Calculated properties

Calculations on a Ga atom (with a share of the trapped electrons; neighbours O at 1.91, 1.92 and 1.93 Å; nearest metal Ga at 2.57 Å; 1.44 Å from the defect) at an O vacancy (charge 0; the missing O was bonded to 1 In and 2 Ga; nearest metals Ga at 1.4 Å, Ga at 1.5 Å, In at 3.3 Å, In at 3.4 Å and Ga at 3.5 Å) in a-In–Ga–Zn–O with cation ratio In:Ga:Zn = 1:2:1 with r²SCAN (remark: not checked against measurements; a learned potential made the glass; includes a lasting rearrangement of the glass; with the core hole its sign may differ) yield a Ga 1s XPS binding energy shift (initial-state approximation) referenced to the mean of all Ga sites in the defect-free film of 0.18 eV and an initial-state Ga 1s core-level shift (CLS) from the same atom's binding energy in the pristine structure of 0.25 eV.
Calculations on the Al-vacancy pair (AlSi–VO) in zircon-type ZrSiO4 (charge +2, spin 1/2, about C1 symmetry, nucleus: O with 2 Zr at 2.18 to 2.24 Å and 1 O at 2.45 Å, with the most spin) with HSE yield an isotropic hyperfine parameter a for ¹⁷O of -40.9 MHz, a uniaxial hyperfine constant b of the oxygen-17 nucleus (A∥ = a + 2b) of -133 MHz, an oxygen-17 quadrupole coupling constant (QCC) of -16.0 MHz, an asymmetry parameter η of 0.20, a Voronoi spin population of the atom of 0.935 electrons and a s contribution to the site's PAW-sphere spin magnetisation of 0.012 electrons.
Calculations on a Cr-for-Si substitution (CrSi) in zinc-blende Si0.5Ge0.5 (an ordered alloy, charge -1, spin 3/2, about C3v symmetry, nucleus: Si with 4 Ge at 2.40 to 2.41 Å, 3.91 Å from the atom with the most spin, mean of 6 alike) with PBEsol on HSE06 geometries (remark: may be spin-contaminated; the isotropic part lacks core polarization) yield a ²⁹Si isotropic hyperfine coupling constant of -6.99 MHz and an anisotropic part b of the silicon-29 hyperfine interaction (where A∥ = a + 2b) of 0.16 MHz.
With RPBE on rescaled r2SCAN geometries, we obtain for the interstitial-interstitial H–O complex in ruthenium aluminide (Pm-3m, No. 221) (CsCl structure type, 108-site supercell model, r = 2.30 Å, 1 common host neighbor, H next to 2 Ru and 2 Al, O next to 2 Al and 2 Ru) (remark: not checked against measurements) a pair binding energy (positive when binding is favorable) of 0.027 eV.
With GGA-PBEsol, we obtain for grain-boundary diffusion of S in the Σ9 (114)[1-10] symmetric tilt boundary of bcc Mo (remark: the same calculation in r2SCAN missed its lab check) an E_seg relative to the most stable bulk Mo site (negative = bound) of -2.54 eV.
With LDA on r2SCAN+rVV10 geometries, we obtain for a zero-bias MIM junction of FE ZrO2(001) (Pca2_1) with W(110) on both sides (8 cation planes thick, bcc W strained to fit the film, abrupt single-domain model, polarization counted from cubic fluorite, with 1/2 O removed for each outermost cation at its top interface, polarized away from the top interface) (remark: not checked against measurements; includes any change in the interface's reconstruction) an energy of the oxygen-poor interface relative to the stoichiometric one (uncorrected, chemical potential set by O2 at 0 K) of 4.60 eV per O removed.
With RPBE, we obtain for a single Co adatom at a B step (with a triangular microfacet) of Au(111) (remark: the same calculation in r2SCAN+rVV10 missed its lab check on metal adatoms) an adatom binding energy at the foot of the step, relative to the free atom (negative if bound) of -2.921 eV.
With optB88-vdW//rev-vdW-DF2, we obtain for the reaction NiCp(NO)* → Ni(Cp)* + NO* on Ni/Si-terminated NiSi(111) precovered with 1.9 (Cp) per nm² (surface cell area 1.54 nm²) (remark: the same calculation in rev-vdW-DF2 missed its lab check on clean surfaces' barriers; the clean surface's cell may differ in width) a change in transition-state energy from the clean surface, with both energies relative to the gas of 0.20 eV.
Calculations on the Sc-F pair (Sc_Si–F_i) in 4H-silicon carbide (4H polytype, silicon k site, -1 charge state, spin-1/2, approximate point group C1) with DD-PBE0 on HSE06 geometries (remark: this charge is never the stable one) yield an integrated spin density summed over all C sites of 0.84 electrons, an integrated spin density summed over all F sites of 0.02 electrons, an integrated spin density summed over all Sc sites of 0.10 electrons and an integrated spin density summed over all Si sites of 0.05 electrons.
Calculations on the H interstitial near the interfaces of a HfO2/SiO2/Si(110) gate stack (6.5 Å deep in the Si from interface 1, upper Si(110) surface facing SiO2, bonds to 2 Si at charge +1 vs. 1 Si at charge -1) with HISS (remark: one site in one model; shallow levels aren't counted) yield a stable charge state q for E_F = E_V (Si) of 1 e and a defect charge state with the Fermi level at the Si conduction band edge of -1 e.
With PBEsol ΔSCF on r2SCAN+rVV10 geometries, we obtain for a surface Pt atom (bonded to 9 Pt, and to Cl of the adsorbate; level with the adsorbate-free surface's top heavy atom; one of 4 alike) beside the adsorbed product of the step BCl3 → BCl2* + Cl* on clean (111) surface of platinum (θ = 0.94 nm⁻²) (remark: its lab check passed, but had no case like this; the program warned about the relaxation's electronic state; the product may have lower forms) a Pt 4f7/2 binding energy (referenced to the Fermi level, calibrated to one measured line) of 70.98 eV and a Pt 4f7/2 CLS relative to the substrate component of -0.08 eV.
Calculations on CH2CCHCCH adsorbed on Al/Cu-terminated η2-CuAl (001) (b < c < a axis convention) with rev-vdW-DF2 yield a ΔE_ZPE upon adsorption of 0.05 eV, a Bader charge on the adsorbate (net) of -2.63 e, a ΔWF on adsorption, 1.23 nm² per adsorbate of 0.37 eV and a top harmonic vibrational frequency of the adsorbed species of 2957 cm⁻¹.
Calculations on an SnS-type monolayer of Ge2STe (Ge and S above, Ge and Te below) (uniform polarization reversal at fixed lattice) with r2SCAN+rVV10 (remark: not checked against measurements; the gap closes away from the polar form, so it's sensitive to the k-mesh) yield a transition barrier between opposite polarization states of 397.83 meV per 4-atom cell.
Calculations on the etch step (*N)3Si(NH2) + HCl(g) → (*N)3SiCl + NH3(g) (HCl replacing NH2) on NH2/NH-terminated a-Si3N4 (4.3 NH2 nm⁻², 4.3 NH nm⁻²) (reacting Si initially has N nearest neighbors at 1.72, 1.75, 1.77 and 1.77 Å and loses its bond to the one at 1.72 Å, 1.16 nm² cell) with rev-vdW-DF2//r2SCAN+rVV10 (remark: r2SCAN+rVV10 missed its lab check on barriers; a higher saddle may lie on the way; its edge-sharing tetrahedra may be unusually reactive; one patch of a glass that a learned potential made; one site of one small amorphous model; the saddle covers only a later part of the step; the surface is metastable, as it has a lower form) yield an E_a (from the adsorbed state) of 1.68 eV and a transition-state energy relative to the separated reactants of 0.38 eV.
Calculations on vacancy-mediated migration of Pt in molybdenum phosphide (P-6m2, No. 187) (substitutional on the P site, paired with V_P) with PBEsol on r2SCAN geometries (remark: the same calculation in r2SCAN missed its lab check) yield an E_a for diffusion at constant c_v of 1.57 eV.
With LDA on r2SCAN+rVV10 geometries, we obtain for the short-circuited Rh/o-Hf0.5Zr0.5O2/Rh heterostructure (polar Pca2_1 phase, all layers (111)-oriented) (6 cation planes thick, ordered alloy, fcc Rh strained to fit the film, abrupt single-domain model, polarization counted from cubic fluorite, with 1/2 O removed and 1/2 F added for each outermost cation at its top interface, polarized away from the top interface) (remark: the same calculation in HSE06 missed its lab check) an electron barrier height for polarization directed away from the interface of 1.45 eV, a Φ_n (P pointing toward the interface) of 1.83 eV, a Φ_p (P pointing away from the interface) of 2.49 eV and a hole barrier height for polarization directed toward the interface of 2.11 eV.
With r2SCAN on HSE06 geometries, we obtain for the Ge-Y pair (GeZr–YZr) in baddeleyite (zirconia) (charge 0, spin 1/2, about C1 symmetry, nucleus: O with 3 Zr at 2.06 to 2.15 Å, 2.76 Å from the atom with the most spin) (remark: a lower, rearranged state exists; in a test radical the isotropic part was over 25% off the all-electron value) an isotropic hyperfine parameter a for ¹⁷O of -4.31 MHz and a uniaxial hyperfine constant b of the oxygen-17 nucleus (A∥ = a + 2b) of -3.73 MHz.
With r²SCAN, we obtain for the F-Y pair (FO–YHf) in ordered Hf0.5Zr0.5O2 (Pc, No. 7) (polar orthorhombic phase, alternating Hf/Zr (001) layers, charge state 0, O site coordinated by 2 Hf (2.04–2.13 Å) and 1 Zr (2.17 Å)) an atoms-in-molecules (AIM) charge of one oxygen atom 2.3 Å from the defect's center of -1.33 e, an atoms-in-molecules (AIM) charge of one oxygen atom 2.4 Å from the defect's center of -1.35 e, an atoms-in-molecules (AIM) charge of one oxygen atom 2.5 Å from the defect's center of -1.33 e, an avg. Bader charge (2 O sites, 2.8 Å from defect center) of -1.35 e, an atoms-in-molecules (AIM) charge of one oxygen atom 3.0 Å from the defect's center of -1.36 e and an atoms-in-molecules (AIM) charge of one zirconium atom 3.0 Å from the defect's center of 2.67 e.
With r2SCAN+rVV10, we obtain for one N2 molecule in HfAl2O5 (amorphous) (at one cell's bottleneck, in a ring of 4 Al, 1 Hf and 5 O atoms, centred 1.92 Å from the nearest atom of the undisturbed glass, closest contact N to Hf 2.29 Å) (remark: not checked against measurements; a learned potential made the glass; for the intact gas, which may also react with the glass; counted from a lower form of the glass) a diffusion activation energy E_D (maximum along the most favourable pathway through the glass, measured from the most stable site) of 2.46 eV.
Calculations on the ligand transfer F* + SnCl4 → Cl* + SnFCl3, which hands Cl to a top Zr atom (originally bonded to 6 F) on (-111) face of β-ZrF4 (1.80 nm² surface cell) with r2SCAN+rVV10 (remark: not checked against measurements) yield an E_ads of the reactant prior to reaction (more negative = stronger binding) of -0.56 eV, a reaction energy from the separated reactants to the separated products of 0.60 eV, an energy change from the separated reactants to the products as adsorbed, desorption not included of -0.37 eV and a product desorption energy of 0.97 eV.
With PBEsol on HSE06 geometries, we obtain for C on Al's site next to a vacancy of Al in alpha-Al2O3 (R-3c) (charge 0, spin 1, about C1 symmetry, nucleus: Al with 6 O at 1.81 to 2.05 Å, 10.75 Å from the atom with the most spin) (remark: the ground state is unsure; the isotropic part lacks core polarization) an isotropic hyperfine parameter a for ²⁷Al of -7.79 MHz and a b(²⁷Al) = (A_∥ − A_iso)/2 of 0.20 MHz.
With G0W0@ωB97X-D3(BJ)//ωB97X-D3(BJ), we obtain for gaseous Mo(NtBu)2Cl2 (name: bis(tert-butylimido)dichloromolybdenum) (remark: not checked against measurements) a binding energy of the occupied level numbered 7 from the HOMO, degenerate sets counted once of 12.0 eV, a binding energy of the occupied level numbered 8 from the HOMO, degenerate sets counted once of 12.1 eV, a binding energy of the occupied level numbered 9 from the HOMO, degenerate sets counted once of 12.4 eV, a binding energy of the occupied level numbered 10 from the HOMO, degenerate sets counted once of 12.8 eV, a binding energy of the occupied level numbered 11 from the HOMO, degenerate sets counted once of 12.9 eV and a binding energy of the occupied level numbered 12 from the HOMO, degenerate sets counted once of 13.4 eV.
Calculations on the AlClI–I bond-breaking step AlClI2* → AlClI* + I* on Al-terminated D023-ZrAl3(110) with harmonic transition-state theory on optB88-vdW//rev-vdW-DF2 (remark: the same calculation in rev-vdW-DF2 missed its lab check on barriers; the saddle is mainly another motion than the bond's breaking) yield a log10(k_f/s⁻¹) at 200 °C of 12.0, a log10(k_f/s⁻¹) at 300 °C of 12.1, a log10(k_f/s⁻¹) at 400 °C of 12.1, a log10 of the reverse rate constant in s⁻¹ at 300 °C, per site at unit coverages of 10.4 and a reactive sticking coefficient at 300 °C (log10) of 0.0.
With TASK on r2SCAN+rVV10 geometries, we obtain for the Mo(110)/w-Al0.67Sc0.33N(0001)/Mo(110) capacitor in short circuit (8 cation planes thick, ordered alloy with zigzag chains of the rarer cation, bcc Mo strained to fit the film, abrupt single-domain model, with Al in place of the metal of the electrode's first plane at its top interface, at the top electrode) (remark: the same calculation in r2SCAN+rVV10 missed its lab check; an electrode reconstructed; includes any change in the interface's bonding) a ferroelectric modulation of the electron barrier height (polarisation away from minus towards the electrode) of -0.72 eV.